First-principles data

We ran r²SCAN on orthorhombic LiSr2TaN3F [Pbca, #61] and found that its bulk modulus is 86 GPa.